Computed values

With r²SCAN on PBEsol geometries, we obtain for randomly distributed Cr_W substitutional defects in wolfram (Im-3m) (25.0 defects per 100 lattice sites) an approximate percentage of the projected density of states at E_F on W atoms of 60 % and an approximate percentage of the projected density of states at E_F on Cr atoms of 40 %.

Calculations on a Cu atom occupying a Hf lattice site in monoclinic hafnium(IV) oxide (P21/c) (off-site Cu, q = -2, total spin moment 1 μ_B) with HSE06 yield a Cu–O distance (4th nearest O among the neighbors of Cu and of its original site) of 2.10 Å, a k_stretch(Cu–O) for the 4th closest O to Cu among those adjacent to it or to its initial site of 1.0 eV/Å², a Cu–O distance (5th nearest O among the neighbors of Cu and of its original site) of 2.73 Å, a k_stretch(Cu–O) for the 5th closest O to Cu among those adjacent to it or to its initial site of -1.0 eV/Å², a Cu–O distance (6th nearest O among the neighbors of Cu and of its original site) of 2.80 Å and a k_stretch(Cu–O) for the 6th closest O to Cu among those adjacent to it or to its initial site of -1.1 eV/Å².

Calculations on Ca-doped wurtzite ZnS with Ca on 41.7% of cation sites (no applied stress, one SQS realization with cell contents Zn28Ca20S48, uniformly poled (one domain)) with PBEsol (remark: not checked against measurements) yield an effective piezoelectric coefficient d33,f of a clamped film along c of 19.70 pm/V.

Calculations on one Al adatom on graphene stretched biaxially by 3% with PBEsol (remark: the same calculation in r2SCAN+rVV10 missed its lab check on barriers) yield a hopping barrier along the easiest diffusion direction of 0.146 eV.

Calculations on gaseous SbCl3(SMe2)⁻ (doublet, anion of: trichloro(dimethyl sulfide)antimony) with ωB97X-D3(BJ) yield a maximum Hirshfeld spin population on a single Cl atom of 0.07 and a Hirshfeld spin population on the dimethyl sulfide ligand of 0.04.

With r2SCAN, we obtain for an In atom (bonded to 5 O; to 6 O without the defect; 2.48 Å from the defect) at an O vacancy (charge 0; the missing O was bonded to 2 In and 2 Ga; nearest metals Ga at 1.6 Å, In at 1.8 Å, In at 2.5 Å, Ga at 2.8 Å and Zn at 2.9 Å) in amorphous In-Ga-Zn-O (In:Ga:Zn = 2:3:1) (remark: not checked against measurements; a learned potential made the glass; with the core hole its sign may differ) an initial-state indium 1s core-electron binding energy minus its mean value in the film without defects of 0.82 eV and an In 1s binding energy shift without final-state effects, relative to the same atom in the absence of the defect of 0.84 eV.

Calculations on the reactant complex of the gas-phase oxidative addition Ir(EtCp)(CO) + SiH2Cl2 → Ir(SiH2Cl)(EtCp)Cl(CO) (triplet) with PW6B95-D3(BJ)//ωB97X-D3(BJ) (remark: not checked against measurements; strong spin-orbit coupling is left out) yield a relative enthalpy at 298 K (vs. separated reactants) of -32.1 kJ mol⁻¹.

Calculations on an F atom (bonded to S; F-S 1.57 Å; one of 2 alike) of intact adsorbed SF4 on bare Cu(111) (coverage 1.14 per nm²) with r²SCAN ΔSCF on r²SCAN+rVV10 geometries (remark: not checked against measurements) yield a ΔE_B(F 1s) + Φ(adsorbate-free surface), relative to gaseous SF4 F bonded to S at 1.56 Å of -3.71 eV, an initial-state part of the F 1s shift (relative to F bonded to S in gaseous SF4, F-S 1.56 Å, after adding the adsorbate-free surface's work function) of -0.17 eV and a final-state (screening) part of the F 1s shift (relative to F bonded to S in gaseous SF4, F-S 1.56 Å, after adding the adsorbate-free surface's work function) of -3.54 eV.

With r²SCAN with a full core hole, we obtain for an O atom (neighbours Ga at 1.89 Å (which has 5 O), Ga at 1.92 Å (5 O), Ga at 2.04 Å (5 O)) in amorphous Ga-Zn oxide (Ga:Zn = 5:1) (defect-free, quenched sample 7, 1 eV broadening, energy scale calibrated to ZnO's measured peak) (remark: not checked against measurements; a learned potential made the glass) a peak absorption cross section at the oxygen K edge (1st peak out of 2) of 1.34 Mb and an O K-edge XANES peak height (absolute cross section, 2nd of 2 peaks) of 0.84 Mb.

Calculations on a Cl atom (bonded to La of the surface; accepting 3 H bonds from O) of reacted Cl2 (split into 2 × Cl (on La)) on hydroxylated hexagonal La2O3(0001), with 10.0 OH per nm² (coverage 0.83 per nm²) with r²SCAN+rVV10 (remark: one of several forms of this termination; the surface is metastable, as it has a lower form; other products may be lower) yield an adsorbate–surface Cl–La bond length of 3.02 Å, a length of the shortest hydrogen bond accepted from O (H to acceptor) of 2.15 Å and a height relative to the topmost heavy atom of the surface before adsorption of 1.3 Å.

With ωB97M(2) with measured sublimation enthalpies and rev-vdW-DF2's formation energy of the solid, we obtain for the reaction Co(tmeda)Cl2(g) + 5/3 Al(N(CH3)2)3(g) → CoAl(s) + 2/3 AlCl3(g) + 5 CH3NCH2(g) + 3/2 C2H4(g) + 2 HCN(g) + 9/2 H2(g) + CH4(g) (tmeda: tetramethylethylenediamine) (remark: the same calculation in ωB97M-V missed its lab check) a reaction enthalpy at 298 K of 8.42 eV.

Calculations on interstitial H near the Si(001)/Si4O5N2 interface (on the a-Si4O5N2 side, 0.0 Å from interface 1, bonds to Si: 1 at charge +1, 1 at charge -1) with r2SCAN (remark: one site in one model; includes a wider rearrangement of the stack; its rebonding leaves an atom further out short of a bond; not converged with the cell's size; the same calculation in HSE06 missed its lab check) yield an effective electron correlation energy, U_eff, of the defect in charge state 0 of 0.29 eV.

Calculations on a periodic stack of TiO2 and ZrO2 (101) layers sharing one rutile lattice (fully relaxed P21/c cell, repeat of 3 + 1 cation layers) with r²SCAN+rVV10 (remark: not checked against measurements; the rutile cell can't hold a distortion that may lower it) yield an average bond length d_av of Ti of 1.958 Å, a minimum first-shell bond length R_min of Ti of 1.885 Å, a CN_eff(Ti) of 5.9, a maximum Ti displacement from the ideal position of 0.13 Å, an average bond length d_av of Zr of 2.082 Å and a minimum first-shell bond length R_min of Zr of 2.058 Å.

Calculations on the reaction H2(g) → H* + H* (dissociative adsorption) at the two atoms of one dimer (bare As and bare As) on adsorbate-free c(4×4)β AlAs(001) (middle dimer of the dimer group, 1.28 nm² slab cell) with RPBE//r²SCAN+rVV10 (remark: r2SCAN+rVV10 missed its lab check on barriers; other bonds change too) yield a reverse activation energy of 0.82 eV.

Calculations on a Br atom (bonded to Al; one of 3 alike) of gaseous aluminium tribromide (AlBr3) (isolated molecule) with all-electron r²SCAN ΔSCF on r²SCAN+rVV10 geometries (remark: its lab check passed, but lacked some of these elements) yield a Br 3d5/2 core-level shift (CLS) from the line of Br bound to H in gas-phase HBr of -0.88 eV.

With harmonic transition-state theory on RPBE//rev-vdW-DF2, we obtain for the dissociation of adsorbed CH3CH2I into adsorbed CH3CHI and H on I-precovered Rh(111) (5.0 I atoms per nm²) (supercell area of 1.01 nm²) a log10 k_b (s⁻¹ per site, unit coverages) at 300 °C of 7.8 and a log10 of the reactive sticking coefficient at 300 °C, neglecting site blocking by the layer of -21.8.